Calculated properties

BaPoO3 (Pm-3m, #221) by HSE06 with spin-orbit coupling => HSE06+SOC band gap 0.98 eV, E_inv (HSE06, negative for inverted bands) -2.42 eV, topological bandgap Eg,topo (HSE06) 0.98 eV
Ba2SbI (R-3m, #166) by HSE06 hybrid DFT => computed energy band gap 1.53 eV